At the GGA-PBEsol level, V_{Rb} (q = 0) in Rb₂PdAgF₆ (I4/mmm) (30-atom cell) shows a D(E) averaged from about 0.4 eV below to about 0.4 eV above EF of 0.279 states/eV per atom.
At the r²SCAN level, Hᵢ (q = 0) in CuGa₂Te₄ (I-42m) (35-atom cell) shows a maximum atomic displacement in the host lattice of 0.081 Å.
According to GGA-PBEsol, Fe6PdPt3Ni4 (P1) has a V/N of 12.3 Å³ per atom.
According to PET-OMat-S (machine-learned potential), In_{Fe} in edgarite (Nb₃FeS₆) (1 in 4) has a substitution energy of -0.30 eV.
At the HSE06+D3 level, a 2D sheet of Bi₂Sb₄SeTe₈ (Cm) (2 layers) (remark: doubtful) shows an ionization potential (IP) of 5.02 eV.
According to HSE, Mn₃Fe₂Co₂ (11-20) (R-3m) (3.6 Å film) has a theoretical band gap of 0.00 eV.
According to r²SCAN, CaPtAl (100) (P4/nmm) (10.5 Å film) has a specific surface energy of 1.13 J m-2.
According to PET-OMat-S (machine-learned potential), Fe4RhPd4 (I4/mmm) has a wavenumber of the lowest-lying optical phonon at the Brillouin zone centre (negative if imaginary) of 89.14 cm^-1.